Calculated properties

[DFT (PBE)] tetragonal AgRuF8 (P4/nmm): D_calc = 2.72 g/cc, formation energy with respect to competing phases = 10 meV/atom, cohesive energy Ec = 3.32 eV per atom, DOS at the Fermi level = 1.11 per eV per atom
[DFT (r2SCAN)] monoclinic CaSb2 (P2_1/m): D_calc = 5.34 g/cc, formation energy with respect to competing phases = 17 meV/atom, cohesive energy Ec = 3.10 eV per atom, DOS at the Fermi level = 0.082 per eV per atom
[DFT (PBE)] orthorhombic PrFe4Si2 (Cmmm): D_calc = 6.78 g/cc, formation energy with respect to competing phases = 76 meV/atom, DOS at the Fermi level = 0.94 per eV per atom
[r2SCAN+rVV10] orthorhombic GeB4O8 (Ccce): D_calc = 2.44 g/cc, cohesive energy Ec = 6.34 eV per atom
[DFT (r2SCAN)] orthorhombic NbNiOs2 (Cmcm): D_calc = 15.78 g/cc, cohesive energy Ec = 7.04 eV per atom, DOS at the Fermi level = 0.51 per eV per atom
[DFT (r2SCAN)] eta-W3Fe3C: D_calc = 13.92 g/cc, formation energy with respect to competing phases = 91 meV/atom, cohesive energy Ec = 6.46 eV per atom, DOS at the Fermi level = 0.70 per eV per atom
[DFT (PBE)] hexagonal LaPtPb (P-62m): D_calc = 11.80 g/cc, formation energy with respect to competing phases = -15 meV/atom, cohesive energy Ec = 5.11 eV per atom, DOS at the Fermi level = 0.44 per eV per atom
[r2SCAN+U] rhombohedral Fe4CrO8 (R3m): D_calc = 4.71 g/cc, formation energy with respect to competing phases = 134 meV/atom